r2SCAN+SOC predicts that the (110) surface of HfZrAg (P4/mmm) (9.0 Å film) has a mean density of states in a window of roughly ±0.2 eV centred on EF of 1.206 states/eV per atom.